DFT results

1. YF3 [Fm-3m]: mBJ average electron effective mass 1.23 m0
2. Mg2GeSiN4 [Pc], +1.6% uniaxial strain along [100]: GGA-PBEsol average electron effective mass 0.30 m0
3. TiO2(B) [C2/m], -3% uniaxial strain along [010]: GGA-PBEsol average electron effective mass 1.93 m0 [experiment: unstrained TiO2 (anatase, I41/amd): electron mass = 1 m_e (single crystal)]
4. calcium orthoplumbate [Pbam, orthorhombic]: SCAN average electron effective mass 0.39 m0
5. Al3PAsSb [P3m1, trigonal]: DFT-LDA average electron effective mass 0.33 m0
6. Cd3S2Se [Cm, monoclinic], -2.25% biaxial strain in the (100) plane, other dimensions held: TPSS average electron effective mass 0.13 m0
7. MgO [Fm-3m]: PBE+D3 average electron effective mass 0.35 m0
8. AlIn2Ga3N6 [Cm, monoclinic], +0.5% uniaxial strain along [100]: GGA-PBE average electron effective mass 0.12 m0